Relaxed structures from a DFT study of these cases:
- an O vacancy with added N near the interface of amorphous SiO2 on amorphous InGaZnO4 (model 2)
- an O vacancy near the interface of amorphous SiO2 on amorphous InGaZnO4 (model 2)

They can include metastable forms and reference structures, such as a clean host or a free molecule. Learned potentials proposed many of the starting structures, and made any amorphous part.

A periodic cell (Ga20In20NO149Si35Zn20, charge +4, net moment 1 μB), relaxed in HSE06:
245
Lattice="11 0 0 0 11 0 0 0 26.7144" pbc="T T T"
In 8.255 5.558 0.035
In 10.981 8.977 0.026
O 6.958 1.254 0.059
O 1.329 6.901 0.092
O 3.57 9.111 0.087
Zn 10.674 3.36 0.593
O 7.282 3.728 0.594
O 6.668 6.779 0.718
O 9.606 10.468 0.798
Zn 5.787 0.002 0.897
O 6.714 9.341 0.879
Ga 2.514 10.504 1.101
Zn 2.827 7.646 1.177
O 9.923 7.823 1.405
Zn 2.36 2.576 1.686
Zn 0.06 6.239 1.678
O 4.155 0.042 1.849
O 1.54 9.079 1.82
O 3.896 6.285 1.857
O 0.993 4.117 1.954
O 9.126 5.323 2.044
O 1.462 0.863 2.149
O 9.753 2.423 2.092
In 8.482 9.162 2.127
Zn 10.415 0.572 2.203
In 5.728 6.637 2.606
In 7.98 3.43 2.689
O 3.486 3.341 2.974
O 1.198 6.655 3.261
O 7.482 7.688 3.33
O 6.621 2.043 3.386
In 2.825 5.26 3.357
O 8.98 10.742 3.428
Ga 4.531 10.266 3.531
In 0.057 3.355 3.637
O 6.855 5.114 3.616
Ga 8.579 6.122 3.645
Ga 1.581 8.451 3.651
O 6.346 10.224 3.747
O 3.496 8.755 3.809
Zn 4.79 2.394 3.968
Zn 1.864 0.563 4.062
Ga 7.38 0.683 4.378
O 9.309 4.012 4.427
O 4.475 6.253 4.525
O 3.774 0.628 4.564
O 0.817 9.896 4.56
O 0.652 1.843 4.855
Zn 6.929 8.709 5.048
O 9.485 6.71 5.141
Zn 9.938 10.694 5.169
O 1.822 4.595 5.256
Ga 5.889 5.186 5.314
O 8.731 1.276 5.545
Ga 3.774 7.776 5.536
O 4.804 3.615 5.617
O 1.788 7.776 5.623
In 0.427 6.125 5.956
O 6.716 6.832 5.985
O 5.131 9.063 6.001
O 8.406 9.53 6.116
O 6.231 0.931 6.197
In 9.184 3.146 6.446
Ga 3.09 3.729 6.36
O 7.27 4.381 6.403
In 4.396 0.034 6.537
Ga 1.099 9.416 6.497
Ga 8.319 6.01 6.58
Ga 0.824 1.59 6.714
O 0.06 10.943 6.842
O 2.664 1.972 6.926
Zn 6.281 2.742 7.04
O 9.831 5.079 7.123
Zn 7.893 0.33 7.245
O 4.014 6.958 7.208
O 2.726 9.9 7.223
Zn 5.793 7.71 7.508
O 10.836 8.405 7.639
O 10.972 2.836 7.693
Ga 9.003 8.75 7.654
O 1.161 6.029 7.939
O 8.127 2.15 8.04
O 3.492 4.439 8.017
O 8.189 7.103 8.168
Ga 2.9 6.198 8.409
O 4.44 0.387 8.732
Zn 0.022 4.593 8.701
Zn 2.886 1.659 8.844
O 8.199 9.968 8.81
O 5.804 2.932 8.881
In 3.53 9.522 9.104
O 5.359 8.52 9.169
Ga 0.479 7.678 9.264
Ga 4.694 4.234 9.457
O 2.365 7.741 9.527
O 1.554 0.597 9.752
Ga 8.391 2.629 9.783
Ga 8.585 6.149 9.752
O 6.138 5.534 9.939
O 10.441 6.323 9.891
Zn 9.542 10.569 10.101
O 9.765 1.459 10.222
O 8.885 4.361 10.237
In 5.407 1.477 10.294
O 3.595 2.793 10.345
O 3.429 5.58 10.314
Ga 0.48 1.922 10.482
In 6.781 9.038 10.511
O 10.916 9.132 10.527
O 0.815 3.775 10.56
O 8.008 7.315 11.074
O 7.263 2.093 11.182
Ga 2.565 4.118 11.211
N 6.129 5.367 11.25
Ga 3.564 7.388 11.246
O 3.209 9.371 11.231
O 5.724 10.776 11.443
O 5.43 4.304 11.625
O 8.387 9.901 11.637
In 1.393 10.328 11.582
Zn 10.333 4.863 11.693
O 5.302 8.018 12.037
O 0.85 1.27 12.183
In 9.662 8.257 12.211
In 7.4 0.455 12.676
Zn 6.951 3.45 12.692
O 10.573 6.479 12.668
O 2.789 6.784 12.749
In 6.839 6.659 12.867
O 2.479 3.942 13.003
In 4.452 9.781 12.966
O 0.486 9.076 13.296
O 10.257 3.741 13.494
O 7.964 4.887 13.495
O 6.157 2.017 13.612
Zn 1.06 7.025 13.629
O 2.569 10.492 13.629
In 0.911 2.513 13.748
O 9.042 0.793 13.778
O 8.273 7.803 13.849
In 3.423 5.359 14.194
O 5.772 10.656 14.267
O 5.372 6.27 14.397
Si 1.268 9.976 14.446
Si 9.116 4.299 14.536
O 0.282 0.186 14.894
Si 5.659 1.167 14.9
Si 9.637 0.141 15.098
O 4.157 1.617 15.283
O 8.31 3.163 15.347
O 2.059 6.547 15.316
Si 8.233 8.298 15.406
O 9.048 9.672 15.375
O 1.776 2.908 15.452
O 4.056 8.244 15.504
O 9.778 5.223 15.698
Si 5.37 7.301 15.693
O 6.639 8.265 15.742
O 1.586 9.089 15.74
O 6.672 1.316 16.146
Si 3.194 2.634 16.086
O 3.977 4.145 16.082
Si 2.574 7.874 16.123
O 9.328 1.005 16.412
Si 8.093 2.03 16.483
O 8.91 7.421 16.551
O 5.176 6.337 16.963
Si 9.395 5.989 17.1
Si 4.719 4.854 17.411
O 3.001 2.118 17.567
O 2.694 7.715 17.689
O 5.971 3.968 17.822
O 8.219 5.246 17.913
O 8.135 2.617 17.97
O 10.594 6.234 18.148
O 0.702 0.854 18.39
Si 7.443 3.961 18.511
O 3.68 4.918 18.615
Si 1.954 1.858 18.756
O 1.321 3.241 19.28
Si 2.643 7.997 19.282
O 9.896 9.828 19.255
Si 10.85 0.122 19.572
O 3.054 9.517 19.582
Si 10.892 6.606 19.712
O 1.175 7.575 19.768
O 2.912 1.167 19.859
O 7.377 3.905 20.111
Si 3.802 5.473 20.148
O 3.686 7.07 20.07
O 9.889 1.176 20.365
O 9.723 7.477 20.423
O 0.121 5.216 20.526
Si 2.584 10.739 20.528
Si 9.314 9.03 20.583
O 0.986 10.643 20.638
Si 1.231 4.045 20.675
O 5.234 5.189 20.76
O 7.724 9.062 20.944
O 2.646 4.758 21.005
Si 6.485 4.41 21.363
Si 9.375 0.604 21.795
O 0.965 2.94 21.837
O 9.832 10.006 21.83
O 7.761 0.528 21.941
O 3.233 10.735 21.98
O 7.337 5.428 22.248
Si 7.248 9.989 22.207
O 5.908 3.181 22.251
O 5.655 9.835 22.279
O 10.015 1.524 22.962
Si 4.445 10.602 22.997
Si 0.439 2.26 23.184
O 8.814 7.33 23.385
O 5.026 1.01 23.531
O 9.581 4.912 23.481
Si 8.229 5.822 23.513
Si 5.378 2.57 23.622
O 7.836 9.672 23.711
O 1.341 1.175 24.029
O 3.986 3.252 24.19
O 0.443 3.411 24.322
O 3.861 9.798 24.269
O 0.899 5.938 24.423
Si 8.85 8.596 24.374
Si 10.737 4.823 24.563
O 6.513 2.825 24.775
O 10.289 9.111 24.84
O 7.467 5.593 24.895
O 3.129 7.289 24.932
Si 3.991 8.609 25.316
O 5.551 8.195 25.413
Si 2.06 6.224 25.499
Si 1.152 1.206 25.635
Si 3.485 3.387 25.705
O 8.158 8.117 25.808
O 2.815 4.834 25.95
O 10.179 4.832 26.124
O 10.693 1.712 26.193
O 2.337 2.277 26.272
O 1.46 10.756 26.297
Si 6.37 2.756 26.378
Zn 8.897 0.876 26.465
Si 6.706 8.12 26.502
O 4.762 2.998 26.683

A periodic cell (Ga20In20O150Si35Zn20), relaxed in r2SCAN:
245
Lattice="11 0 0 0 11 0 0 0 26.7144" pbc="T T T"
O 6.981 1.362 0.042
O 1.368 6.929 0.016
Zn 8.943 0.905 0.081
O 3.495 9.034 0.08
In 8.44 5.765 0.226
Zn 10.6 3.228 0.584
O 7.237 3.889 0.561
O 6.815 7.015 0.793
O 9.711 10.295 0.862
O 6.757 9.539 0.956
Ga 2.512 10.469 1.043
O 9.811 7.495 1.104
Zn 5.996 0.318 1.335
Zn 2.782 7.566 1.261
O 9.424 2.104 1.695
Zn 2.207 2.522 1.695
Zn 0.066 6.035 1.697
O 4.056 6.263 1.727
O 1.468 9.076 1.772
O 4.142 10.999 1.827
O 0.85 3.991 1.916
O 1.415 0.789 2.081
In 8.524 8.93 2.13
O 9.137 5.187 2.201
Zn 10.402 0.479 2.325
In 7.867 3.232 2.547
In 5.83 6.641 2.629
O 3.603 3.272 2.686
O 1.443 6.66 2.952
O 6.481 1.644 3.067
In 3.012 5.186 3.223
O 8.895 10.566 3.41
O 7.629 7.483 3.515
Ga 4.445 10.168 3.473
O 6.728 4.939 3.596
Ga 1.54 8.422 3.613
Zn 4.699 2.231 3.821
O 3.427 8.688 3.82
O 6.23 9.943 3.783
In 0.126 3.741 3.935
Ga 8.531 5.7 3.945
Zn 1.766 0.516 4.01
Ga 7.259 0.435 4.324
O 9.005 3.687 4.321
O 3.675 0.547 4.499
O 4.485 6.245 4.478
O 0.688 9.844 4.497
O 0.526 1.817 4.687
O 2.134 4.449 5.044
Zn 6.823 8.455 5.168
Zn 9.811 10.538 5.178
Ga 5.789 5.064 5.287
O 8.575 1.061 5.496
O 4.792 3.424 5.481
O 1.656 7.706 5.517
Ga 3.671 7.689 5.546
In 0.444 5.921 5.64
O 9.192 6.207 5.641
O 6.118 0.743 6.049
O 5.062 8.893 6.146
O 8.289 9.384 6.128
O 6.495 6.6 6.23
In 8.943 2.934 6.347
Ga 3.106 3.538 6.279
O 7.152 4.159 6.337
Ga 0.937 9.325 6.486
In 4.257 10.908 6.49
Ga 0.709 1.575 6.553
O 10.959 10.929 6.796
O 2.563 1.816 6.863
Zn 6.151 2.526 6.878
Ga 8.009 5.729 7.027
O 2.598 9.755 7.126
Zn 7.716 0.167 7.237
O 3.785 6.788 7.176
O 10.82 3.003 7.275
O 0.851 5.822 7.673
Zn 5.518 7.516 7.694
O 10.673 8.408 7.671
Ga 8.83 8.617 7.694
O 3.159 4.307 7.931
O 7.945 1.969 8.02
Ga 2.542 6.114 8.32
O 8.819 4.584 8.419
O 7.991 7.092 8.378
O 5.411 2.789 8.567
O 4.356 0.216 8.658
Zn 10.867 4.515 8.665
Zn 2.869 1.628 8.813
O 8.04 9.895 8.849
In 3.302 9.435 9.085
Ga 4.456 4.17 9.255
O 2.075 7.712 9.305
Ga 0.249 7.756 9.343
O 5.03 8.117 9.514
Ga 8.405 2.814 9.638
O 1.527 0.601 9.743
O 6.034 5.105 9.857
Ga 8.558 5.932 9.883
O 10.407 6.253 9.943
In 5.397 1.411 10.123
O 9.748 1.549 10.066
O 3.286 5.557 10.14
Zn 9.434 10.641 10.062
O 3.583 2.817 10.387
Ga 0.454 1.921 10.52
O 0.737 3.784 10.523
In 6.775 8.963 10.547
O 10.809 9.189 10.555
O 7.193 2.125 10.962
O 8.669 4.302 10.951
O 5.701 5.851 10.998
Ga 3.978 7.363 11.105
Ga 2.491 4.17 11.167
O 8.01 7.211 11.204
O 3.201 9.291 11.233
O 5.738 10.775 11.365
In 1.402 10.324 11.567
O 8.399 9.933 11.658
Zn 10.374 4.9 11.843
O 0.804 1.277 12.219
O 5.641 4.973 12.2
O 5.507 8.129 12.231
Zn 7.253 3.682 12.344
In 9.67 8.288 12.272
In 7.427 0.586 12.562
O 3.044 6.812 12.585
O 10.722 6.56 12.707
In 4.496 9.888 12.933
O 2.498 4.027 12.978
In 6.931 6.679 13.039
O 0.581 9.142 13.329
Zn 1.326 7.144 13.423
O 6.431 2.329 13.553
O 10.362 3.779 13.626
O 8.105 5.02 13.664
O 2.648 10.617 13.701
O 9.015 0.795 13.838
In 1.044 2.56 13.767
In 3.67 5.448 14.037
O 8.38 7.882 13.996
O 5.849 10.932 14.148
Si 1.337 10.069 14.474
Si 9.248 4.404 14.646
O 5.492 6.455 14.606
Si 5.813 1.449 14.767
O 0.337 0.281 14.922
Si 9.689 0.206 15.14
O 4.297 1.909 15.139
O 2.264 6.683 15.188
O 1.874 3.047 15.498
Si 8.323 8.395 15.532
O 9.227 9.714 15.547
O 8.464 3.326 15.55
O 4.15 8.457 15.692
O 9.96 5.351 15.777
O 1.634 9.186 15.79
Si 5.462 7.511 15.852
O 6.728 8.496 15.883
O 6.723 1.49 16.116
Si 3.331 2.816 16.057
O 4.111 4.319 16.129
Si 2.64 7.963 16.115
O 9.379 1.07 16.47
Si 8.157 2.113 16.548
O 8.88 7.457 16.71
O 5.285 6.542 17.143
Si 9.533 6.064 17.173
O 3.178 2.197 17.525
Si 4.844 5.016 17.451
O 2.643 7.702 17.695
O 6.114 4.152 17.88
O 8.133 2.6 18.086
O 8.477 5.225 18.067
O 10.767 6.385 18.17
O 0.846 0.938 18.33
Si 7.561 4.01 18.599
O 3.779 4.974 18.648
Si 2.108 1.942 18.696
O 1.465 3.319 19.247
O 10.028 9.886 19.188
Si 2.712 8.054 19.269
Si 10.963 0.206 19.495
O 3.133 9.588 19.521
O 3.043 1.236 19.818
Si 0.003 6.689 19.751
O 1.284 7.657 19.897
O 3.793 7.157 20.051
O 7.459 3.967 20.208
Si 3.895 5.556 20.164
O 9.977 1.26 20.257
O 9.807 7.555 20.43
O 0.202 5.264 20.52
Si 9.405 9.118 20.524
Si 2.685 10.811 20.487
O 1.083 10.744 20.589
Si 1.332 4.101 20.658
O 5.32 5.284 20.798
O 7.804 9.157 20.85
O 2.725 4.852 21.018
Si 6.511 4.43 21.437
Si 9.431 0.707 21.692
O 9.914 10.116 21.749
O 7.809 0.624 21.787
O 1.065 2.971 21.789
O 3.32 10.777 21.944
Si 7.315 10.085 22.12
O 5.849 3.161 22.201
O 5.726 9.885 22.231
O 7.29 5.383 22.446
O 10.049 1.632 22.854
Si 4.506 10.608 23.001
Si 0.498 2.302 23.14
O 8.716 7.411 23.369
O 9.61 5.001 23.522
O 5.085 1.007 23.56
Si 5.377 2.588 23.622
Si 8.243 5.882 23.639
O 7.955 9.822 23.596
O 1.376 1.181 23.944
O 3.964 3.243 24.154
O 3.885 9.765 24.224
O 0.486 3.448 24.265
Si 8.872 8.701 24.336
O 0.945 5.954 24.379
Si 10.779 4.845 24.593
O 6.534 2.931 24.719
O 10.375 9.057 24.745
O 3.219 7.254 24.857
O 7.597 5.721 25.079
Si 4.002 8.604 25.329
Si 2.114 6.235 25.456
O 5.578 8.285 25.462
Si 1.181 1.165 25.569
Si 3.483 3.371 25.694
O 8.138 8.415 25.772
O 2.82 4.827 25.924
O 10.723 1.652 26.087
O 2.349 2.247 26.208
O 10.263 4.81 26.155
O 1.526 10.712 26.187
Si 6.407 2.853 26.34
O 4.785 3.022 26.622
Si 6.737 8.345 26.554
In 0.03 8.874 26.685
